Within DFT-r2SCAN, monoclinic In2Al9GeAs2Sb10 [Cm] (far configuration) is found to have a minimum Ge–Ge separation of 7.464 Å.
Within DFT-HSE06, In4Al7GeP12 [P1] (far pair) is found to have a minimum Ge–Ge separation of 6.803 Å.
Within DFT-r2SCAN, Al12GeP7As2Sb2 [P1] (close pair) is found to have a minimum Ge–Ge separation of 3.247 Å.